First-principles data

When a germanium dopant on a tin site in IrSn2 (Fm-3m) (x_Ge = 3.12%) is calculated with DFT-PBEsol (remark: doubtful), the density of states within about 0.4 eV of the Fermi level is 0.470 states/eV per atom. We ran DFT (r2SCAN) on Li5CuO4 (C2/m) and found that its onset of strong absorption (10 per μm) is 1.896 eV, its reflectance at 589 nm is 29.79 %, its refractive index at 589 nm is 2.800, its extinction coefficient at 589 nm is 1.230, its refractive index at 193 nm is 1.579 and its extinction coefficient at 193 nm is 0.836. We ran r²SCAN+D3(BJ) on a sheet of Ga2Se5 (C2/m) (2 layers) and found that its ionization energy is 5.53 eV. We ran DFT (r2SCAN) on neutral interstitial lanthanum in BaLaTi2O5 (P4/mmm) (36-atom host supercell, chemical potentials taken from the elemental phases) and found that its formation energy is 8.10 eV. We ran r²SCAN+rVV10 on In substituting for Pb in PbSnS2 (P21/c) (1 in 8) and found that its lattice constant a is 5.937 Å, its lattice constant b is 11.45 Å, its lattice constant c is 5.925 Å, its mean distance from the doped site to its 6 nearest neighbours is 2.983 Å and its change in volume per atom is -1.044 %. When a neutral molybdenum vacancy defect (next to 12 Fe, 3 Mo and 1 W) in WMo3Fe8 (P3m1) (36-atom host supercell) is calculated with DFT (r2SCAN), the mean outward shift of the defect site's first shell of neighbours is -0.013 Å and the largest shift of a host atom is 0.039 Å. We ran N12 on a neutral V-on-Ni antisite (site 5 of 5) in VMnNi14 (P4/mmm) (32-atom cell, from the pure elements) (remark: doubtful: it includes the strain energy of another functional's geometry) and found that its formation energy is -0.55 eV. We ran DFT (r2SCAN) on a (110)-oriented Ti2RhS4 surface (C2/m) (thickness t = 9.7 Å) and found that its density of states within about 0.2 eV of the Fermi level is 0.442 states/eV per atom.